Task: estimate the mBJ result for Na5Li3F8 [I4/mmm, No. 139].
Answer: hole mass (harmonic mean over directions) 4.292 m_e

Q: What does LDA give for a 2D slab of Ge2TeSe [Pmc21, No. 26] (thickness of 3 layers)?
A: The hole mass (harmonic mean over directions) is 0.289 m_e.

Task: estimate the GGA-PBE result for a 2D slab of HgSbSe3.
Answer: hole mass (harmonic mean over directions) 0.275 m_e

Q: What does GLLB-SC give for a sheet of W2SSe3 [C2/m] (2 layers) (remark: doubtful)?
A: The hole mass (harmonic mean over directions) is 1.254 m_e.

Task: estimate the GGA-PBE result for YAl3P3N [Cm, No. 8].
Answer: hole mass (harmonic mean over directions) 0.490 m_e and energy of mixing from YAl3N4 and YAl3P4 in the Cm structure -81.11 meV/atom

Q: What does LDA give for Mo3S4Se2 [Cm, No. 8]?
A: The hole mass (harmonic mean over directions) is 0.732 m_e.

Q: What does r2SCAN+rVV10 give for a 2D slab of Sn2BiNbO6 [R3, No. 146] (1 layer thick)?
A: The hole mass (harmonic mean over directions) is 2.397 m_e.

Task: estimate the revPBE result for Hf2ZrSnO8 [I-42m].
Answer: hole mass (harmonic mean over directions) 1.532 m_e

Q: What does AM05 give for Mg4CdSe5 [R3m, No. 160]?
A: The hole mass (harmonic mean over directions) is 0.487 m_e.

Q: What does r2SCAN+rVV10 give for In6Se5S [Cm, No. 8]?
A: The hole mass (harmonic mean over directions) is 0.231 m_e.

Q: What does GGA-PBE give for InGaAl2O6 [R3] (remark: doubtful)?
A: The hole mass (harmonic mean over directions) is 1.912 m_e.

Q: What does PBE+D3(BJ) give for a 2D slab of rhombohedral dibismuth triselenide (thickness of 2 layers)?
A: The hole mass (harmonic mean over directions) is 0.423 m_e.

Q: What does GGA-PBEsol give for In3AlO6 [Cm, No. 8]?
A: The hole mass (harmonic mean over directions) is 1.515 m_e and the highest zone-centre vibration of the computed cell is 686.6 cm⁻¹.

Q: What does GGA-PBEsol give for a 2D slab of MoWSe3Te?
A: The hole mass (harmonic mean over directions) is 0.575 m_e and the energy of mixing from W2Se3Te and Mo2Se3Te as such sheets is 0.650 meV/atom.

Q: What does GGA-PBE give for Sc2GaAlO6 [R3, No. 146] (remark: doubtful)?
A: The hole mass (harmonic mean over directions) is 1.321 m_e.

Task: estimate the GGA-PBE result for NaNbSeS [P-6m2, No. 187] (remark: doubtful).
Answer: hole mass (harmonic mean over directions) 0.656 m_e

Task: estimate the r²SCAN result for ScInN2 [Cm].
Answer: hole mass (harmonic mean over directions) 0.765 m_e

Task: estimate the r²SCAN result for CsRbPdBr6 [F-43m, No. 216] (remark: doubtful).
Answer: hole mass (harmonic mean over directions) 1.256 m_e

Task: estimate the GGA-PBE result for SrY2B2O7 [R32, No. 155].
Answer: hole mass (harmonic mean over directions) 3.738 m_e

Task: estimate the r2SCAN+D3(BJ) result for a 2D slab of WMoS4 [Cm, No. 8] (1 layer thick) (remark: doubtful).
Answer: hole mass (harmonic mean over directions) 2.627 m_e

Q: What does rev-vdW-DF2 give for a 2D slab of Ge2PBr [Pmn21, No. 31] (thickness of 2 layers)?
A: The hole mass (harmonic mean over directions) is 0.440 m_e.

Task: estimate the SCAN result for W2Mo2SeSTe6 [Cm].
Answer: hole mass (harmonic mean over directions) 0.576 m_e

Task: estimate the GGA-PBEsol result for LaYNb2O8 [C2, No. 5].
Answer: hole mass (harmonic mean over directions) 1.797 m_e

Q: What does optB88-vdW give for SnGe7SSe5Te2 [Pm]?
A: The hole mass (harmonic mean over directions) is 0.468 m_e and the energy of mixing from Ge8SSe5Te2 and Sn8SSe5Te2 in the Pm structure is 1.997 meV/atom.

Q: What does r²SCAN give for B6PN5 [P31m]?
A: The hole mass (harmonic mean over directions) is 0.634 m_e.

Task: estimate the r2SCAN+rVV10 result for Y2Bi2Se3Te3 [Cm, No. 8].
Answer: hole mass (harmonic mean over directions) 0.345 m_e

Q: What does PBE+D3(BJ) give for a 2D slab of In3GaSe4?
A: The hole mass (harmonic mean over directions) is 4.367 m_e.

Q: What does GGA-PBE give for La2ScInO6 [P21/c, No. 14] (remark: doubtful)?
A: The hole mass (harmonic mean over directions) is 1.681 m_e.

Q: What does r2SCAN+rVV10 give for WMoSe4 [Pmma, No. 51]?
A: The hole mass (harmonic mean over directions) is 0.842 m_e.

Task: estimate the r2SCAN+D3(BJ) result for Zr2GeSiO8 [I-4, No. 82].
Answer: hole mass (harmonic mean over directions) 1.546 m_e

Q: What does r²SCAN give for BaCaMoWO8 [I-4] (remark: doubtful)?
A: The hole mass (harmonic mean over directions) is 2.551 m_e.

Task: estimate the GGA-PBE result for GaBP2 [P-4m2, No. 115].
Answer: hole mass (harmonic mean over directions) 0.245 m_e